First-principles data

At the HSE level, a substitutional vanadium impurity at the tellurium site in paratellurite (tellurium dioxide) shows a minimum V–O interatomic distance in charge state +1 of 1.62 Å, an off-center displacement of V (charge state +1) of 0.33 Å, a minimum V–O interatomic distance in charge state 0 of 1.72 Å, an off-center displacement of V (charge state 0) of 0.39 Å, a minimum V–O interatomic distance in charge state -1 of 1.79 Å and an off-center displacement of V (charge state -1) of 0.27 Å.